Calculated properties

Within GW (G₀W₀@r²SCAN), Cu2AlGaSe2Te2 (C2) is found to have a computed E_gap of 1.2 eV.